Calculated properties

DFT-r2SCAN run on AgCu₃Ni₆Ca₂ (Imm2, No. 44), +0.75% uniaxial strain along [001] finished: longest distance from Ca to its first shell of neighbours = 3.285 Å, mean transverse strain = -0.205 %
DFT-r2SCAN run on Ca2CdPSb (Cmc21) finished: longest distance from Ca to its first shell of neighbours = 3.616 Å
r2SCAN+rVV10 run on SnCaCl₄ (C2/m, No. 12), +3.6% biaxial strain in the (100) plane finished: longest distance from Ca to its first shell of neighbours = 2.791 Å, strain normal to the (100) plane = -4.545 %
DFT-r2SCAN run on AgCuPd₂La₂Ca₂ (Cm, No. 8), at 0.5 GPa finished: longest distance from Ca to its first shell of neighbours = 3.169 Å, change in volume = -0.941 %